First-principles data

Task: estimate the r2SCAN result for the recoil ejection of Cl from the surface of amorphous HfO<sub>2</sub> with 6.7 OH per nm², then with OH replaced by Cl at 5.0 per nm² (kick along the outward normal to the Cl atom, which has 3 Cl-Hf bonds to the surface and lies 2.01 Å below the highest atom, 1.19 nm² cell at 0 K) (remark: a learned potential made the glass; on a coarse k-mesh that may miss the band edges).
Answer: calculated band gap of the slab (before the kick) 4.40 eV

Task: estimate the r2SCAN result for the recoil ejection of H from the surface of initially clean Si(100)-p(2×2) (asymmetric dimers) with 3.4 HBr/nm² added (kick along the outward normal to the H atom, which has 1 H-Si bond to the surface and lies 0.62 Å below the highest atom, 1.18 nm² cell at 0 K) (remark: on a coarse k-mesh that may miss the band edges).
Answer: calculated band gap of the slab (before the kick) 1.64 eV

Task: estimate the r2SCAN result for the recoil ejection of H2O from the surface of α-cristobalite SiO2(101) with 4.9 single silanols per nm², then modified (added HCl: 0.6 per nm²) (kick along the outward normal to the group H2O as a whole, which has no covalent bonds to the surface and whose O lies 0.34 Å below the highest atom, 1.63 nm² cell at 0 K) (remark: on a coarse k-mesh that may miss the band edges).
Answer: calculated band gap of the slab (before the kick) 6.67 eV